Simulation summary

lithium titanium nickel germanide Li4Ti4Ni5Ge5 (space group I-4, no. 82), temperature: 600, bands: hse06, doping: 21 by Boltzmann transport with scattering in proportion to the density of states (r²SCAN's bands fitted to HSE06's, with spin-orbit coupling) => Seebeck coefficient α with DOS-proportional scattering at an n-type doping level of 10²¹ cm⁻³ and 600 K -118 μV K⁻¹, Seebeck coefficient at 600 K and a hole concentration of 10²¹ cm⁻³ with a scattering rate proportional to the density of states 117 μV K⁻¹
scandium indium selenide ScInSe2 (space group R-3m, no. 166), temperature: 600, bands: hse06, doping: 21 by Boltzmann transport with scattering in proportion to the density of states (r²SCAN's bands fitted to HSE06's, with spin-orbit coupling) => Seebeck coefficient α with DOS-proportional scattering at an n-type doping level of 10²¹ cm⁻³ and 600 K -40 μV K⁻¹